DFT results

Within RPBE//rev-vdW-DF2, the splitting of adsorbed SiH2I2 into adsorbed SiH2I and one iodine adatom on the silicon-terminated (210) face of TiSi (axis lengths b < c < a) (remark: it probably has a faster way to split; no saddle, as the path falls straight to the products) is found to have an energy of the proposed path's top above the adsorbed reactant of 0.04 eV and an energy of the proposed path's top relative to the gas-phase reactant of -0.73 eV.
Within r²SCAN+rVV10, an inhibitor layer of butylsilane (bound by SiH3(nBu) → SiC4H11* + ½ H2) on bare W(110) (1.48 nm² cell, 0.7 molecules per nm²) is found to have a fraction of the surface covered by the molecules' van der Waals spheres of 0.23, a diameter of the widest opening of 8.2 Å and a mean height of the molecules' top atoms above the surface of 5.3 Å.
the surface reaction cyclo[C(C)CCC(C)CHCH](a) → CCCHCHC(C)CC(a) on the Ru(10-15) facet was studied in optB88-vdW//rev-vdW-DF2 (remark: the same calculation in rev-vdW-DF2 missed its lab check), where its activation barrier from the adsorbed reactant equals 1.09 eV.
Within LAK on r²SCAN geometries, an O vacancy holding one H (charge 0; as H on metal; the missing O was bonded to 2 In and 1 Ga; nearest metals Ga at 1.8 Å, In at 2.2 Å, In at 2.3 Å, Ga at 3.0 Å and Ga at 3.4 Å) in amorphous In-Ga-O with In:Ga = 1:2 (remark: not checked against measurements; a learned potential made the glass; this form is never the stable one in HSE06) is found to have a standard deviation of the whole ESR pattern from In, Ga and H hyperfine splittings of 808.3 mT, a standard deviation of the whole ESR pattern from In, Ga and H hyperfine splittings (without the nucleus that adds most) of 12.3 mT and a participation ratio of the spin (as a share of a cell of about 180 atoms) of 0.020.
An O atom (bonded to 1 In and 2 Ga; 2.96 Å from the defect) at an O vacancy (charge 0; the missing O was bonded to 1 In, 1 Ga and 1 Zn; nearest metals Ga at 1.6 Å, Zn at 1.6 Å, In at 2.0 Å, In at 3.5 Å and Ga at 3.6 Å) in amorphous In-Ga-Zn oxide (In:Ga:Zn = 2:1:2) was studied in LAK on r²SCAN geometries (remark: such values missed their lab check; a learned potential made the glass), where its quadrupole coupling C_Q of ¹⁷O equals -3.35 MHz.
an adlayer of NH on Si-terminated PtSi(011) (axes b < a < c) (1.58 nm² cell) was studied in optB88-vdW//rev-vdW-DF2 (remark: not checked against measurements; the surface itself rearranges; lies above a mixture of thinner and denser layers in rev-vdW-DF2; may be far too high, as forms that rebuild the surface were set aside), where its mean formation energy per adsorbate (2.5 per nm², against NH3(g) and H2(g)) equals 0.32 eV.
Within DD-RSH-CAM, interstitial As in HfZrO4 (Cmmm) (remark: a lower state may be missing; a charge may not be stable; this method missed its lab check) is found to have a transition level above valence band (-3/-4) of 5.76 eV and a transition level below conduction band (-3/-4) of 0.70 eV.
Within scalar-relativistic CCSD(T), the calcium–bromine neutral-atom pair in isolation (lowest electronic state found, classical scattering, repulsive part of the potential, vs. center-of-mass energy) (remark: not checked against measurements; less sure, as one determinant describes the pair poorly) is found to have a momentum-transfer cross section (at 100 eV) of 4.28 Å², a momentum-transfer cross section (at 300 eV) of 2.47 Å² and a momentum-transfer cross section (at 1000 eV) of 1.19 Å².
The reaction pyrrole → C4H4N* + H* (by C-H scission, on the surface's metal atoms) on pristine (100) surface of TiN (surface cell area 1.16 nm²) was studied in RPBE//r²SCAN+rVV10 (remark: r2SCAN+rVV10 missed its lab check on barriers), where its activation barrier (from the adsorbed state) equals 1.78 eV and its transition-state energy (relative to the separated reactants) equals 2.04 eV.
N on O's site next to Si on Hf's site in monoclinic HfO2 (P21/c) (charge +2, spin 1/2, on the O site with 3 Hf at a mean 2.08 Å, about C1 symmetry, nucleus: O with 1 Si at 1.71 Å and 2 Hf at 2.15 to 2.19 Å, 2.38 Å from the atom with the most spin) was studied in r²SCAN on HSE06 geometries (remark: in a test radical the isotropic part was over 25% off the all-electron value), where its isotropic ¹⁷O hyperfine coupling a equals -26.1 MHz and its axial ¹⁷O hyperfine coupling b (A∥ = a + 2b) equals -7.53 MHz.
A W substitutional on Sn in cassiterite (SnO2) (q = +2, w/o free-carrier scattering, directional avg.) was studied in PBEsol (partly with r²SCAN force constants) + T-matrix and Boltzmann transport (remark: the same calculation in r2SCAN missed its lab check on dopants that give free carriers; the defect's scattering is probably a little low; the change in the bonds probably reaches beyond the atoms calculated), where its lattice thermal conductivity at 300 K (1e17 defects/cm³) equals 38.3 W/(m K), its lattice thermal conductivity at 300 K (1e18 defects/cm³) equals 38.1 W/(m K), its lattice thermal conductivity at 300 K (1e19 defects/cm³) equals 36.3 W/(m K), its lattice thermal conductivity at 300 K (1e20 defects/cm³) equals 26.9 W/(m K) and its lattice thermal conductivity at 300 K (1e21 defects/cm³) equals 12.4 W/(m K).
Within LC-ωPBE-D3(BJ)/SMD//B3LYP-D4 with no outer waters and a literature proton hydration energy, the aqueous equilibrium C6H6O7²⁻ ⇌ C6H5O7³⁻ + H⁺ (ligand, in any protonation state: citrate) (remark: the same calculation in ωB97M-V/SMD missed its lab check; the method's mean absolute error on like measurements is 3.8 log units) is found to have a pKa at 25 °C of 14.4.
Within ωB97M-V/SMD//B3LYP-D4, the second intermediate in the aqueous cleavage of the Ge-O bond of Ge(OH)3-OSiH3 (a cluster model of SiGe's oxide) by HF with H3O⁺ (3 further explicit waters, etchant at 1 mol/L, its parts already together, associative path; at this point: adduct) is found to have a Ge-O Wiberg bond order (bond to the leaving group) of 0.40, an intrinsic atomic orbital charge on the central Ge of 1.79 e, an intrinsic atomic orbital charge on the leaving O of -0.84 e and a Ge-F Wiberg bond order (new bond) of 0.50.
Within r²SCAN + T-matrix, Ti on B's site in zinc-blende BP (F-43m) (charge +1, Ti relaxed off the site) (remark: not checked against measurements) is found to have a resonant phonon-scattering frequency of 4.6 THz.
the pre-reaction complex of the gas-phase ligand exchange Si(OCH3)4 + Al(CH3)3 → Si(CH3)(OCH3)3 + Al(CH3O)(CH3)2 (singlet spin state) was studied in ωB97M-V//ωB97X-D3(BJ) (remark: not checked against measurements), where its enthalpy at 298 K relative to the separated reactants equals -78.9 kJ/mol.
gaseous PCl5 (name: phosphorus pentachloride) was studied in ωB97M-V//ωB97X-D3(BJ) (remark: not checked against measurements), where its adiabatic ionization energy (the cation is in loosely held pieces) equals 9.09 eV, its vertical electron affinity equals 1.44 eV, its adiabatic electron affinity equals 2.81 eV and its anion vertical detachment energy equals 3.83 eV.